| compound | symmetry | method | bulk modulus [GPa] |
|---|---|---|---|
| rhombohedral Hf3 N4 Sc1 | R-3m | r²SCAN | 262 |